Computed values

Sr2SeSO2 in #9, (001) in-plane biaxial strain of +2%
functional: PBE+D4
remark: doubtful
hole eff. mass (directional harmonic avg.): 1.936 m_0

half-Heusler TaFeSb in F-43m
functional: r²SCAN
hole eff. mass (directional harmonic avg.): 0.922 m_0
Voigt–Reuss–Hill shear modulus: 98.08 GPa
modulus of elasticity (Hill average): 251.1 GPa
single-crystal elastic constant C11: 358.9 GPa
single-crystal elastic constant C12: 105.7 GPa

Ga6Al2P7As in P3m1
functional: r²SCAN
hole eff. mass (directional harmonic avg.): 0.342 m_0

Cs4RhCuC4 in #164, (11-20) plane strained biaxially by +4.5%, remaining dimensions unchanged
functional: vdW-DF
remark: doubtful
hole eff. mass (directional harmonic avg.): 6.830 m_0

ScGaIn2O6 in R3, +5.4% shear strain between [11-20] and [0001]
functional: PBEsol
remark: doubtful
hole eff. mass (directional harmonic avg.): 2.034 m_0

MoW3S2Se6, 2D slab
functional: r²SCAN+rVV10
hole eff. mass (directional harmonic avg.): 0.471 m_0

YLuO3 in R3c
functional: PBEsol
remark: doubtful
hole eff. mass (directional harmonic avg.): 1.834 m_0

SiGe in #8
functional: PBEsol
hole eff. mass (directional harmonic avg.): 0.143 m_0

W2S3Se, sheet, +2% biaxial strain in its plane
functional: GFN1-xTB (tight binding)
hole eff. mass (directional harmonic avg.): 1.025 m_0
E_strain: 9.745 meV atom⁻¹
avg. in-plane σ2D (tension > 0): 2.501 N/m

BiSbGa2Te6, 2D slab, in-plane εxx = εyy = +3%
functional: PBE
remark: doubtful
hole eff. mass (directional harmonic avg.): 0.539 m_0

TiSiC2 in #160, under uniaxial strain of -1.6% in the [0001] direction
functional: r²SCAN+D3(BJ)-ATM
hole eff. mass (directional harmonic avg.): 1.331 m_0
E_strain: 3.274 meV atom⁻¹
uniaxial tensile stress (negative in compression): -5.619 GPa

Sn3SiO8 in #148
functional: PBEsol
remark: doubtful
hole eff. mass (directional harmonic avg.): 2.400 m_0

HfZr2SiO8 in #82, at p = 5 GPa
functional: WC
hole eff. mass (directional harmonic avg.): 2.078 m_0

Cd4S3Se in #156
functional: r²SCAN
hole eff. mass (directional harmonic avg.): 0.381 m_0

PbFCl-type SrFCl, (001) plane strained biaxially by +2.4%, remaining dimensions unchanged
functional: revPBE
remark: doubtful
hole eff. mass (directional harmonic avg.): 1.693 m_0

HfSnSi2O8 in #119
functional: rSCAN
hole eff. mass (directional harmonic avg.): 2.292 m_0

BiSb3Se4Te2 in #160
functional: PBE+D3(BJ)
remark: doubtful: the gap is so narrow that the bands may be inverted
hole eff. mass (directional harmonic avg.): 0.143 m_0

zinc-blende GaN, (110) in-plane biaxial strain of +2%
functional: PBE
hole eff. mass (directional harmonic avg.): 0.342 m_0
experiment: unstrained GaN (wurtzite, P63mc): hole mass 0.8 m_e (approximate)

Cd6S3Se2Te in Cm, -1% uniaxial strain along [001]
functional: PBEsol
remark: doubtful: the differences between the cells may be largely numerical noise or rounding
hole eff. mass (directional harmonic avg.): 0.223 m_0

NaReO4 in #88, (001) plane strained biaxially by +3.6%, remaining dimensions unchanged
functional: PBEsol
remark: doubtful
hole eff. mass (directional harmonic avg.): 4.100 m_0

La2PbHfO6 in R-3
functional: LDA
hole eff. mass (directional harmonic avg.): 0.898 m_0

Cd3ZnBr8, 2D slab, same cell size and shape as Cd3ZnCl8
functional: LDA
hole eff. mass (directional harmonic avg.): 0.585 m_0

GaTe, 2D slab
functional: RPBE
hole eff. mass (directional harmonic avg.): 2.228 m_0

Ga2Al2SbAs3 in Amm2
functional: PBEsol
hole eff. mass (directional harmonic avg.): 0.114 m_0
Voigt–Reuss–Hill shear modulus: 37.34 GPa
modulus of elasticity (Hill average): 93.96 GPa

TiSi2O6 in #5, (100) in-plane biaxial strain of -1%
functional: PBEsol
hole eff. mass (directional harmonic avg.): 2.804 m_0
E_strain: 0.726 meV atom⁻¹
mean biaxial stress (tension positive): -0.428 GPa

Ba2ZrTiO6 in #25, under uniaxial strain of +0.75% in the [001] direction
functional: r²SCAN
remark: doubtful
hole eff. mass (directional harmonic avg.): 1.349 m_0

HfZr3O8 in #38, (010) in-plane biaxial strain of +1%
functional: rSCAN
hole eff. mass (directional harmonic avg.): 1.291 m_0

rhombohedral KNbO3, under uniaxial strain of -1% in the [11-20] direction
functional: PBEsol
remark: doubtful
hole eff. mass (directional harmonic avg.): 1.496 m_0

monoclinic AlNbO4, under uniaxial strain of +1% in the [100] direction
functional: RPBE
remark: doubtful
hole eff. mass (directional harmonic avg.): 3.175 m_0

Ca3PCl3 in #221
functional: PBEsol
hole eff. mass (directional harmonic avg.): 0.410 m_0

Lu2S3 in R-3c, +2% uniaxial strain along [11-20], other dimensions held
functional: PBEsol
hole eff. mass (directional harmonic avg.): 0.483 m_0
E_strain: 3.147 meV atom⁻¹
uniaxial tensile stress (negative in compression): 2.353 GPa

ZrCoSb in #216, same cell size and shape as ZrCoBi
functional: WC
hole eff. mass (directional harmonic avg.): 1.299 m_0
largest on-site spin moment: 0.000 Bohr magnetons